germanium-I, monovacancy paired with an interstitial fluorine atom, at the measured lattice, charge -2, spin 1/2, about C1 symmetry, nucleus: Ge with 3 Ge at 2.47 to 2.54 Å and 1 F at 2.75 Å, 3.24 Å from the atom with the most spin by PBEsol on HSE06 geometries (remark: probably depends on the cell's size; sensitive to the k-mesh; the isotropic part lacks core polarization) -> isotropic component of the germanium-73 hyperfine tensor -139 MHz, ⁷³Ge axial hyperfine parameter b (defined by A∥ = a + 2b) -4.03 MHz
zinc-blende SiGe (F-43m, No. 216), native silicon interstitial, an ordered alloy, charge +1, spin 1/2, about C1 symmetry, nucleus: Ge with 3 Si at 2.37 to 2.44 Å and 1 Ge at 2.49 Å, 3.5 Å from the atom with the most spin by PBEsol on HSE06 geometries (remark: this charge is never the stable one; sensitive to the k-mesh; the isotropic part lacks core polarization) -> isotropic component of the germanium-73 hyperfine tensor -13.3 MHz, ⁷³Ge axial hyperfine parameter b (defined by A∥ = a + 2b) -3.43 MHz